At the PBEsol ΔSCF on r²SCAN+rVV10 geometries level, an N atom (in C6H19GaHfN3O2; bonded to 2 C and Hf; one of 3 alike) of the adsorbed product of the step Ga-O-H* + Hf(NMe2)4 → Ga-O-Hf(NMe2)3* + HNMe2 (earlier: GaMe3 binds at O-H and loses Me as CH4, then H2O replaces the grafted group's Me with OH, releasing CH4 (twice)) on low-cristobalite SiO2 (101) facet terminated by single silanols at 4.9/nm² (at a coverage of 0.61/nm²) (remark: not checked against measurements; the product may have lower forms) shows a N 1s binding energy shift relative to N bonded to 2 C and one Hf in gas-phase TDMAH of 0.32 eV.
According to HSE06 ΔSCF on r²SCAN+rVV10 geometries, an N atom (in C12H30HfN3; bonded to 2 C and Hf; accepting an H bond from N; one of 3 alike) of the adsorbed product of the step N-H* + Hf(NEt2)4 → N-Hf(NEt2)3* + HNEt2 on β-Si3N4(0001) (6.0 NH2/nm², 6.0 NH/nm²) (at a coverage of 0.67/nm²) (remark: not checked against measurements; the product may have lower forms) has a core-level N 1s binding-energy shift (relative to N bonded to 2 C and Hf in gaseous Hf(NEt2)4) of -1.27 eV.
At the r²SCAN ΔSCF on r²SCAN+rVV10 geometries level, an N atom (bonded to 2 C and Si, and to Ru of the surface; one of 3 alike) of intact adsorbed SiH(NMe2)3 on uncovered (0001) face of ruthenium (at a coverage of 0.99/nm²) (remark: not checked against measurements; at best metastable, as a reacted form is lower) shows a shift in nitrogen 1s binding energy from that of nitrogen bonded to 2 C and Si in tris(dimethylamino)silane vapour, on adding the work function of the surface without the adsorbate of 0.98 eV, an initial-state part of the N 1s shift (relative to N bonded to 2 C and Si in gaseous SiH(NMe2)3, after adding the adsorbate-free surface's work function) of 3.58 eV and a final-state (screening) part of the N 1s shift (relative to N bonded to 2 C and Si in gaseous SiH(NMe2)3, after adding the adsorbate-free surface's work function) of -2.60 eV.
At the HSE06 ΔSCF on r²SCAN+rVV10 geometries level, an N atom (in C2H6N; bonded to 2 C, and to Al of the surface) of the adsorbed product of the step SiMe2(NMe2)2 → SiMe2(NMe2)* + NMe2* on clean α-Al2O3(0001) (at a coverage of 0.73/nm²) (remark: not checked against measurements; the product may have lower forms) shows a nitrogen 1s core-level shift (CLS) vs. the N atom with 2 C and one Si as nearest neighbours in the free SiMe2(NMe2)2 molecule of -2.03 eV.
According to r²SCAN ΔSCF on HSE06 geometries, an N atom (bonded to 1 H at 1.01 Å and 2 Si at 1.71 to 1.73 Å; 4.6 Å into the amorphous Si4O5N2 from the interface) in a stack of (001)Si/Si4O5N2 structure (remark: atoms' shifts narrowly missed their lab check; one small model of the interface) has a N 1s CLS vs. mean BE inside a-Si4O5N2 of 0.52 eV.
According to HSE06 ΔSCF on r²SCAN+rVV10 geometries, an N atom (in C6H18HfN3; bonded to 2 C and Hf, and to Hf of the surface) of the adsorbed product of the step N-H* + Hf(NMe2)4 → N-Hf(NMe2)3* + HNMe2 on aminated m-HfO2(001) with 3.8 bridging NH2/nm² and 3.8 bridging OH/nm² (at a coverage of 0.95/nm²) (remark: not checked against measurements; the surface is metastable, as it has a lower form; the product may have lower forms) has a N 1s binding energy shift relative to N bonded to 2 C and one Hf in gas-phase TDMAH of -0.70 eV.
According to r²SCAN ΔSCF, Al on Si's site next to a vacancy of O in Si2N2O in Cmc21 (charge -1, atom: N with 2 Si at 1.69 Å and 1 Al at 1.85 Å, 1.9 Å from the defect) (remark: such values missed their lab check) has a change in nitrogen 1s binding energy from its perfect-crystal value of -1.57 eV, an initial-state N 1s binding-energy shift with respect to the pristine crystal of -1.46 eV and a final-state relaxation contribution to the N 1s BE shift from the perfect-lattice value of -0.11 eV.
At the PBEsol ΔSCF on r²SCAN geometries level, an N atom (bonded to 1 C at 1.32 Å, 2 Ti at 2.05 to 2.10 Å and 1 Hf at 2.28 Å; bonded to the added C; 1.2 Å outside the electrode's outer plane) at interstitial C (in the electrode's outer plane) in a stack of TiN(001)/a-HfO2/TiN(001) stack with 5.2 extra O atoms per nm² (remark: atoms' shifts narrowly missed their lab check; one small model of the interface; the stack has a lower, rebuilt form; includes a wider rearrangement of the stack; atoms move off their sites) shows a N 1s chemical shift relative to the same atom in the absence of the defect of 0.48 eV, a N 1s core-level shift in the initial-state approximation, with respect to the same atom in the absence of the defect of 0.20 eV and a final-state component of the N 1s CLS vs. the same atom in the defect-free cell of 0.28 eV.
According to PBEsol ΔSCF on r²SCAN+rVV10 geometries, an N atom (in N2; bonded to N) of reacted N2O (split into N2 (on Ti) and O (on Ti)) on clean TiN(100) (at a coverage of 0.86/nm²) (remark: not checked against measurements; other products may be lower) has a N 1s XPS chemical shift referenced to N bonded to N in gas-phase N2O, with the work function of the surface without adsorbate added of -5.84 eV.
According to PBEsol ΔSCF on r²SCAN geometries, H_i–B_Al in wurtzite aluminium nitride in P6_3mc (charge -1, atom: N with 1 B at 1.63 Å and 3 Al at 1.90 to 1.92 Å, 1.6 Å from the defect) (remark: such values missed their lab check) has a change in nitrogen 1s binding energy from its perfect-crystal value of -0.25 eV.
At the r²SCAN ΔSCF on r²SCAN+rVV10 geometries level, an N atom (in C6H18N3Sn; bonded to 2 C and Sn) of reacted Sn(NMe2)4 (split into C6H18N3Sn (on Ir) and C2H6N (on Ir)) on uncovered (111) face of iridium (at a coverage of 0.98/nm²) (remark: not checked against measurements; other products may be lower; the hole is probably overscreened in this small cell; a charge-transfer final state, so the main line may lie higher) shows a N 1s core-electron binding energy shift (ΔCEBE) relative to N attached to 2 C and one Sn in gaseous TDMASn, corrected by adding the work function of the surface without adsorbates of 0.22 eV and a final-state (screening) part of the N 1s shift (relative to N bonded to 2 C and Sn in gaseous Sn(NMe2)4, after adding the adsorbate-free surface's work function) of -1.81 eV.
According to HSE06 ΔSCF on r²SCAN+rVV10 geometries, an N atom (bonded to 2 C and Si) of intact adsorbed SiH(NMe2)3 on amorphous InGaZnO4 with 6.9 OH per nm² (coverage 0.86 per nm²) (remark: not checked against measurements; one small patch, and a learned potential made the glass; the surface is metastable, as it has a lower form; at best metastable, as a reacted form is lower) has a ΔBE(N 1s) vs. N bonded to 2 C and Si in SiH(NMe2)3(g) of -1.01 eV.